Simulation summary

compound; space group; functional; energy of formation [eV per atom]
BaSrPtSi; R3m; HSE06; -0.74
TaInO2; No. 166; PBEsol; -1.73
Si5C2Ge2Sn; No. 160; r²SCAN+SOC; 0.47
RbNaLiSb; No. 160; HSE06; -0.52